DFT results

Formula; System; Method; Remark; Static permittivity perpendicular to c (at fixed strain); Static permittivity along c (at fixed strain)
wurtzite ZnO with Ca on 50% of the cation sites; stress-free, one quasi-random Zn24Ca24O48 cell; r2SCAN; not checked against measurements; 8.73; 13.97